Simulation summary

We ran rev-vdW-DF2 on the N_i× defect in Mg9In2Sn (space group #123) (24-atom supercell) and found that its density of states within about 0.4 eV of the Fermi energy is 0.402 states/eV per atom.
When the Ni_Ta defect in TaSi2 (space group #153) (1 in every 9 substituted) is calculated with r2SCAN, the energy of substitution is 2.5 eV.
When the (100) surface of Pd8CuIn2 (space group C2/m) (13.3 Å film) is calculated with HSE06, the density of states within about 0.2 eV of the Fermi energy is 0.310 states/eV per atom.
When the V_Zr× defect in Zr2C (space group #164) (27-atom host supercell, C-rich regime) is calculated with SevenNet-0 (machine-learned potential), the formation enthalpy is 3.0 eV.